First-principles data

ordered Mg0.8Cd0.2O (Immm), at 8 GPa by SevenNet-l3i5+D3(BJ) (machine-learned potential) (remark: without LO-TO splitting) -> highest-frequency Γ mode without LO–TO splitting 654 1/cm
SnNiBr4, two-dimensional (2D) nanosheet by WC -> total magnetic moment per atom 0.33 μB per atom